Calculated properties

the aqueous conversion of [WO2(C9H6NO)(OH)(H2O)] (distorted octahedral, singlet, ligand bound by 1 phenolic O and 1 ring N) to [WO2(C9H6NO)(OH)] (trigonal bipyramidal, singlet, ligand bound by 1 phenolic O and 1 ring N), balanced by liquid water; ligand, in any protonation state: 8-hydroxyquinolinate | ωB97M-V/SMD//B3LYP-D4 with no outer waters (remark: not checked against measurements) | standard Gibbs energy change at 25 °C: 10.6 kJ/mol
HfZrO4 in Pc, Al on Zr's site next to a vacancy of O, an ordered alloy, in its lowest form at each charge | hybrid DFT (HSE06) (remark: the supercell may bias an open shell's anisotropy; not checked against measurements) | change in formation energy at a hydrostatic volume change of -1.5% (charge 0): -155 meV | change in formation energy at a hydrostatic volume change of +1.5% (charge 0): 131 meV | change in formation energy at -2% biaxial strain in the (001) plane (charge 0): -244 meV | change in formation energy at +2% biaxial strain in the (001) plane (charge 0): 59 meV | change in formation energy at -1% strain under uniaxial stress along [100] (charge 0): -18 meV | change in formation energy at +1% strain under uniaxial stress along [100] (charge 0): -2 meV